Computed values

When 4L-WS$_2$ in the AbA/BaB/AbA/BaB stacking configuration (bottom-up stacking notation, uppercase anions) is calculated with r²SCAN+rVV10 (remark: not checked against measurements), the binding energy per interface between layers is 22.62 meV Å⁻², the electrostatic potential difference (vacuum above minus vacuum below) is 0.0 mV and the vertical electric polarisation P_2D (upwards taken as positive) is 0.000 pC/m.
When an 8-layer stack of WSe2 in AbA BcB CaC AbA BcB CaC AbA BcB stacking (sites lettered from the bottom, anions in capitals) is calculated with r²SCAN+rVV10 (remark: not checked against measurements), the binding energy per interface between layers is 21.99 meV Å⁻².